First-principles data

Calculations on SrRhZn4 (Pmma) with r2SCAN yield a plasma frequency of 3.89 eV, a rms Fermi velocity of 5.47 ×10⁵ m/s, a resistivity times mean free path of 19.4 ×10⁻¹⁶ Ω m², a lowest plasma frequency of 2.62 eV, a highest plasma frequency of 4.78 eV and a resistivity times mean free path along best axis of 13.7 ×10⁻¹⁶ Ω m².

Calculations on Mg6Ni7Al16 (Fm-3m) with r2SCAN yield a plasma frequency of 3.14 eV, a rms Fermi velocity of 4.31 ×10⁵ m/s and a resistivity times mean free path of 23.5 ×10⁻¹⁶ Ω m².

Calculations on CaY2Sn2 (P4/mbm) with r2SCAN yield a plasma frequency of 1.99 eV, a rms Fermi velocity of 3.36 ×10⁵ m/s, a resistivity times mean free path of 43.2 ×10⁻¹⁶ Ω m², a lowest plasma frequency of 1.94 eV, a highest plasma frequency of 2.09 eV and a resistivity times mean free path along best axis of 38.4 ×10⁻¹⁶ Ω m².

Calculations on YNiBN (P4/nmm) with r2SCAN yield a plasma frequency of 4.28 eV, a rms Fermi velocity of 4.95 ×10⁵ m/s, a resistivity times mean free path of 13.9 ×10⁻¹⁶ Ω m², a lowest plasma frequency of 4.23 eV, a highest plasma frequency of 4.37 eV and a resistivity times mean free path along best axis of 13.5 ×10⁻¹⁶ Ω m².

With r2SCAN, we obtain for TiNbAuGa (Pmmm) a plasma frequency of 3.47 eV, a rms Fermi velocity of 3.78 ×10⁵ m/s, a resistivity times mean free path of 16.8 ×10⁻¹⁶ Ω m², a lowest plasma frequency of 3.22 eV, a highest plasma frequency of 3.90 eV and a resistivity times mean free path along best axis of 13.9 ×10⁻¹⁶ Ω m².

Calculations on CaPtAuIn2 (P4/nmm) with r2SCAN yield a plasma frequency of 5.22 eV, a rms Fermi velocity of 7.22 ×10⁵ m/s, a resistivity times mean free path of 13.5 ×10⁻¹⁶ Ω m², a lowest plasma frequency of 3.97 eV, a highest plasma frequency of 5.74 eV and a resistivity times mean free path along best axis of 11.0 ×10⁻¹⁶ Ω m².

Calculations on Ba2Ir3Al9 (Cmcm) with r2SCAN yield a plasma frequency of 3.00 eV, a rms Fermi velocity of 4.96 ×10⁵ m/s, a resistivity times mean free path of 28.4 ×10⁻¹⁶ Ω m², a lowest plasma frequency of 1.18 eV, a highest plasma frequency of 3.61 eV and a resistivity times mean free path along best axis of 19.5 ×10⁻¹⁶ Ω m².

With r2SCAN, we obtain for Ba5SrZn6 (Cmmm) a plasma frequency of 3.89 eV, a rms Fermi velocity of 5.24 ×10⁵ m/s, a resistivity times mean free path of 17.8 ×10⁻¹⁶ Ω m², a lowest plasma frequency of 3.69 eV, a highest plasma frequency of 4.02 eV and a resistivity times mean free path along best axis of 16.3 ×10⁻¹⁶ Ω m².

Calculations on LaScZn2In2 (P3m1) with r2SCAN yield a plasma frequency of 2.22 eV, a rms Fermi velocity of 4.67 ×10⁵ m/s, a resistivity times mean free path of 49.0 ×10⁻¹⁶ Ω m², a lowest plasma frequency of 1.19 eV, a highest plasma frequency of 2.59 eV and a resistivity times mean free path along best axis of 37.4 ×10⁻¹⁶ Ω m².

With r2SCAN, we obtain for YFe2Si2 (I4/mmm) a plasma frequency of 3.93 eV, a rms Fermi velocity of 5.98 ×10⁵ m/s, a resistivity times mean free path of 22.0 ×10⁻¹⁶ Ω m², a lowest plasma frequency of 3.41 eV, a highest plasma frequency of 4.81 eV and a resistivity times mean free path along best axis of 16.5 ×10⁻¹⁶ Ω m².

Calculations on Ba6Au2HI3 (C2/m) with r2SCAN+rVV10 yield a plasma frequency of 0.52 eV, a rms Fermi velocity of 2.39 ×10⁵ m/s, a resistivity times mean free path of 463 ×10⁻¹⁶ Ω m², a lowest plasma frequency of 0.29 eV, a highest plasma frequency of 0.62 eV and a resistivity times mean free path along best axis of 329 ×10⁻¹⁶ Ω m².

Calculations on Y2In2AlSn3 (Pmmm) with r2SCAN yield a plasma frequency of 6.30 eV, a rms Fermi velocity of 9.34 ×10⁵ m/s, a resistivity times mean free path of 12.4 ×10⁻¹⁶ Ω m², a lowest plasma frequency of 6.25 eV, a highest plasma frequency of 6.35 eV and a resistivity times mean free path along best axis of 12.3 ×10⁻¹⁶ Ω m².